Simulation summary

TaWCo4 (P-6m2), Fe-on-Co substitution (site 3 of 3), 12.5% Fe-doped; PBEsol; N(E) within ~0.4 eV of E_F: 1.368 states/eV per atom; spin polarization near the Fermi level: 0.60 %; net spin magnetisation per cell: 1.692 μB; highest spin moment of any atom: 1.138 μB
ordered Sn0.5Ge0.5S (Cm), (010) surface, film thickness 3.9 Å; LDA; average nearest-neighbor distance: 2.469 Å; extent of the slab's atomic coordinates along the surface normal: 2.197 Å; minimum nearest-neighbour distance: 2.416 Å
MnFeNi2 (I-4m2), (100) surface, film thickness 5.3 Å; PBE; spin polarization near the Fermi level: -46.64 %; highest spin moment of any atom: 3.789 μB
AlTaO4, film, in (001) orientation,, ca. 10 Å thick; LDA; ionization energy: 7.1 eV
HfTa2C3 (P-3m1); PBEsol (remark: without LO-TO splitting); highest Γ-point phonon frequency: 667 cm^-1
ZnTiMoO6 (Cm), (010) surface, film thickness 3.7 Å; LDA; average nearest-neighbor distance: 1.792 Å; extent of the slab's atomic coordinates along the surface normal: 2.378 Å; minimum nearest-neighbour distance: 1.713 Å
ordered AlP0.6Sb0.4 (R3m), neutral Al-on-Sb antisite (site 2 of 2), cell size N_atoms = 40; PBE; mean outward displacement of first-shell atoms from the defect site: -0.076 Å; max. displacement of host atoms: 0.144 Å
MnZnSe2 (P3m1), (11-20) surface, 8.1 Å film; LDA; ionization energy: 5.0 eV
VWC (Pmn2_1), (100) surface, film thickness 5.9 Å; PBE; N(E) within ~0.2 eV of E_F: 0.903 states/eV per atom
NbSSe (P6_3mc), 2D slab, N = 2 layers; LDA; N(E) within ~0.2 eV of E_F: 0.907 states/eV per atom
γ-SnF2, (001) surface, film thickness 6.1 Å; r2SCAN; ionization energy: 6.0 eV
AlB2As2P (P3m1), neutral B-on-P antisite (site 1 of 2), cell size N_atoms = 48; PBEsol; N(E) within ~0.4 eV of E_F: 0.090 states/eV per atom